{"formula": "SnGeSi4O12", "sg": "C222, No. 21", "xc": "r2SCAN meta-GGA", "calculated band gap [eV]": 4.3}
{"formula": "LaAlGe", "sg": "I41md", "xc": "SevenNet-0 (machine-learned potential)", "formation energy [eV per atom]": -0.7}
{"formula": "PdTe2", "sg": "Pa-3", "case": "(001) surface, 9.8 Å film", "xc": "GGA-PBE", "remark": "doubtful: it includes the strain energy of another functional's geometry", "surface energy [J/m²]": 0.2}
{"formula": "stolzite (PbWO4)", "case": "(001)-oriented surface, 9.0 Å film", "xc": "GGA-PBEsol", "ionization potential [eV]": 7.0}
{"formula": "Ga5PAs4", "sg": "R3m, No. 160", "case": "(11-20)-oriented surface, 4.0 Å film", "xc": "optB88-vdW", "remark": "doubtful: it includes the strain energy of another functional's geometry", "surface energy [J/m²]": 0.6}
{"formula": "TiSn3S4Te2Se2", "sg": "Cm", "xc": "r2SCAN meta-GGA", "remark": "doubtful: it includes the strain energy of another functional's geometry", "formation energy [eV per atom]": -0.6}
{"formula": "ZnSiO3", "sg": "Imm2, No. 44", "case": "N_O (site 3 of 4), 1 in 30", "xc": "HSE06@PBE", "remark": "doubtful", "calculated widest gap near the Fermi level [eV]": 2.588}
{"formula": "HfSiO4", "sg": "Cmmm, No. 65", "case": "(010)-oriented surface, 16.3 Å film", "xc": "GGA-PBEsol", "electron affinity [eV]": 5.7}
{"formula": "Sb2Te3", "sg": "R-3m, No. 166", "case": "two-dimensional crystal, 2 layers", "xc": "PBE+D3(BJ)", "cleavage energy [J/m²]": 0.5}
{"formula": "Na2CdSn", "sg": "P63/mmc, No. 194", "case": "neutral Cd_Na, 32-atom cell", "xc": "GGA-PBEsol", "mean outward shift of the defect site's first shell of neighbours [Å]": -0.064, "largest shift of a host atom [Å]": 0.215}
{"formula": "cuprite Cu2O", "case": "Pd_Cu, 1 in 16", "xc": "r2SCAN meta-GGA", "remark": "doubtful: it includes the strain energy of another functional's geometry", "substitution energy [eV]": 0.5}
{"formula": "PbSnO2", "sg": "P4/nmm", "xc": "PBE+D3(BJ)", "lattice constant a [Å]": 3.929, "lattice constant c [Å]": 9.811, "density [g/cm³]": 7.850, "mean distance to the nearest neighbour [Å]": 2.276, "mean spacing of the layers [Å]": 4.905}
{"formula": "SrAu2O4", "sg": "I41/a, No. 88", "case": "neutral Vac_Sr, 28-atom cell, from the pure elements", "xc": "PBE+D3(BJ)", "remark": "doubtful: it includes the strain energy of another functional's geometry", "formation energy [eV]": 10.8}
{"formula": "BiSbSe3", "sg": "R3m, No. 160", "xc": "PBE+D3(BJ)", "formation energy [eV per atom]": -0.3}
{"formula": "AlN", "case": "(11-20)-oriented surface, 7.8 Å film", "xc": "GGA-PBE", "electron affinity [eV]": 3.0, "experimental value": "AlN (wurtzite, P63mc): electron affinity 1.9 eV (298 K)"}
{"formula": "WMoS2Te2", "sg": "Cm, No. 8", "xc": "PET-OMAD-S+D3(BJ) (machine-learned potential)", "volume [Å³ per atom]": 20}
{"formula": "LaSi2TaO8", "sg": "I-4m2, No. 119", "xc": "GGA-PBE", "volume [Å³ per atom]": 12}
{"formula": "MoSeTe", "sg": "P-3m1", "case": "neutral Te-on-Se antisite, under +1.2% of biaxial strain in the (0001) plane (on the ordered crystal's own axes), 24-atom cell", "xc": "DFT-LDA", "calculated gap between filled and empty levels [eV]": 0.159}
{"formula": "NbSSe", "sg": "R3m", "case": "sheet, 4 layers", "xc": "DFT-LDA", "density of states within about 0.2 eV of the Fermi level [states/eV per atom]": 0.894}
{"formula": "CoCu", "sg": "P-6m2, No. 187", "xc": "GGA-PBE", "net magnetic moment [μB per atom]": 0.8}
{"formula": "ZrTaIr2Si2", "sg": "Pmn21, No. 31", "case": "(100)-oriented surface, 7.8 Å film", "xc": "PW91", "density of states within about 0.2 eV of the Fermi level [states/eV per atom]": 0.700}
{"formula": "Ti3Pt2NiGe3", "sg": "I-4m2, No. 119", "case": "(100)-oriented surface, 4.1 Å film", "xc": "GGA-PBE", "mean distance to the nearest neighbour [Å]": 2.461, "distance between the film's outermost nuclei [Å]": 2.999, "shortest distance between two atoms [Å]": 2.269}
{"formula": "In2Ga4PSb4As", "sg": "Pm, No. 6", "xc": "RPBE", "remark": "doubtful: it includes the strain energy of another functional's geometry", "energy of mixing from In2Ga4PAs5 and In2Ga4PSb5 in the Pm structure [meV/atom]": 12.57}
{"formula": "ZnInGaTe4", "sg": "I-4, No. 82", "xc": "PET-OMAD-S (machine-learned potential)", "elastic constant C44 [GPa]": 22.07, "highest zone-centre vibration of the computed cell [cm⁻¹]": 207.1, "energy of mixing from ZnIn2Te4 and ZnGa2Te4 in the I-4 structure [meV/atom]": 0.115, "Poisson's ratio (Hill average)": 0.270, "longitudinal speed of sound in a polycrystal [km/s]": 3.249, "transverse speed of sound in a polycrystal [km/s]": 1.825}
{"formula": "GeSi3", "sg": "R3m", "case": "(11-20) surface, 11.6 Å film, hydrogen-capped", "xc": "r2SCAN meta-GGA", "electron affinity [eV]": 3.5}
{"formula": "B2 CoFe", "sg": "Pm-3m, No. 221", "case": "(110)-oriented surface, 11.9 Å film", "xc": "DFT-LDA", "work function [eV]": 4.9}
{"formula": "TiPt3", "case": "(111) film, about 9 Å thick, with Ni for the outermost Pt", "xc": "GGA-PBEsol", "density of states within about 0.2 eV of the Fermi level [states/eV per atom]": 0.683}
{"formula": "BaMgGe", "sg": "P4/nmm, No. 129", "xc": "BLYP", "density of states within about 0.2 eV of the Fermi level [states/eV per atom]": 0.108}
{"formula": "TaWMo", "sg": "Fmm2, No. 42", "xc": "r2SCAN meta-GGA", "density of states within about 0.2 eV of the Fermi level [states/eV per atom]": 0.455, "mean Fermi velocity [10⁵ m/s]": 7.846}
{"formula": "TiWTaC3", "sg": "Imm2, No. 44", "xc": "GGA-PBEsol", "lattice constant a [Å]": 3.082, "lattice constant b [Å]": 4.356, "lattice constant c [Å]": 9.247}
{"formula": "Ga4AlSb5", "sg": "Imm2, No. 44", "xc": "PET-OMat-S (machine-learned potential)", "lowest optical phonon at the zone centre (negative if imaginary) [cm⁻¹]": 48.22}
{"formula": "SnPbSTe", "sg": "R3m, No. 160", "case": "(11-20)-oriented surface, 11.0 Å film", "xc": "MACE-MPA-0 (machine-learned potential)", "surface energy [J/m²]": 0.3}